First-principles data

Task: estimate the DFT (r2SCAN) result for RuBaAs (P4/nmm).
Answer: DOS near E_F (about ±0.2 eV) 0.625 states/eV per atom, directionally averaged bare plasma frequency 2.227 eV, free-carrier plasma energy in the ab plane 2.420 eV, ω_p ∥ c 1.779 eV, direction-averaged ρλ 31.89 10⁻¹⁶ Ω m² and ρλ figure of merit for basal-plane transport 27.58 10⁻¹⁶ Ω m²

Q: What does HSE03+SOC give for RhW₃ (Pm3̄n)?
A: The DOS near E_F (about ±0.2 eV) is 0.806 states/eV per atom.